Calculated properties

r2SCAN+rVV10 predicts that rhombohedral Sb₂Te₃(0001) on top of tetragonal RbN₃(100) has an ideal work of separation of 0.219 J/m^2, a shortest interatomic distance across the interface of 3.41 Å and an interfacial dipole of 0.292 eV.

r2SCAN+rVV10 gives P6/mmm YSi2(10-11) on Fm-3m NaBr(100) (remark: this method failed a lab check: work of separation) an ideal work of separation of 0.307 J/m^2.

r2SCAN+rVV10 gives β-PbF₂(111) on top of hexagonal CdSe(10-10) an ideal work of separation of 0.630 J/m^2, a shortest interatomic distance across the interface of 2.22 Å and an interfacial dipole of -0.529 eV.

r2SCAN+rVV10 gives cubic TiIr₃(100) on top of hexagonal GaN(11-20) (remark: this method failed a lab check: work of separation) an ideal work of separation of 3.93 J/m^2.

r2SCAN+rVV10 gives cubic Ir(110) on top of hexagonal NbSi₂(10-10), lattice match 2 an ideal work of separation of 6.87 J/m^2, a shortest interatomic distance across the interface of 2.41 Å and a contact potential of 0.222 eV.

r2SCAN+rVV10 gives cubic Xe(110) on top of cubic TbNiSb(110) an ideal work of separation of 0.291 J/m^2, a shortest interatomic distance across the interface of 3.33 Å and an interfacial dipole of -0.940 eV.

r2SCAN+rVV10 gives hexagonal TaS₂(0001) on top of hexagonal GaN(0001)B, lattice match 3 (remark: this method failed a lab check: work of separation) an ideal work of separation of 0.870 J/m^2.

r2SCAN+rVV10 gives Fm-3m PbS(111) on R-3m RbYS2(0001) an ideal work of separation of 0.996 J/m^2, a shortest interatomic distance across the interface of 3.11 Å and an interfacial dipole of 3.17 eV.

r2SCAN+rVV10 predicts that W(110) on Y2Si2O7(110) (thortveitite structure) (remark: this method failed a lab check: a work of adhesion's change between two substrates) has an ideal work of separation of 1.26 J/m^2, an effective work of adhesion min(W_sep, 2γ_metal) of 1.26 J/m^2 and a contact angle of 133 °.

r2SCAN+rVV10 gives hexagonal BeO(10-10) on top of rhombohedral MnTiO₃(0001) an ideal work of separation of 1.39 J/m^2, a shortest interatomic distance across the interface of 1.85 Å and an interfacial dipole of 1.76 eV.

r2SCAN+rVV10 gives cubic BaTe(100) on top of anti-Ruddlesden-Popper Ca₄P₂O(001) an ideal work of separation of 0.462 J/m^2, a shortest interatomic distance across the interface of 3.29 Å and an interfacial dipole of 0.0744 eV.

r2SCAN+rVV10 predicts that rock-salt MgO(100) on top of cubic ScAuSn(100) has an ideal work of separation of 0.562 J/m^2, a shortest interatomic distance across the interface of 2.42 Å and an interfacial dipole of -0.942 eV.

r2SCAN+rVV10 predicts that F-43m CdSe(100) on I4/mcm RbN3(001) has an ideal work of separation of 0.853 J/m^2, a shortest interatomic distance across the interface of 2.33 Å and an interfacial dipole of 0.561 eV.

r2SCAN+rVV10 gives tetragonal Mo₃B₂(110) on top of trigonal MgO₂H₂(0001) (remark: this method failed a lab check: work of separation) an ideal work of separation of 0.534 J/m^2.

r2SCAN+rVV10 gives hexagonal ZnO(10-10) on top of hexagonal AlN(10-10) an ideal work of separation of 4.36 J/m^2, a shortest interatomic distance across the interface of 1.82 Å and an interfacial dipole of -0.0911 eV.

r2SCAN+rVV10 predicts that rock-salt KI(110) on top of hexagonal SrCuAs(10-10) has an ideal work of separation of 0.385 J/m^2, a shortest interatomic distance across the interface of 2.58 Å and an interfacial dipole of -1.07 eV.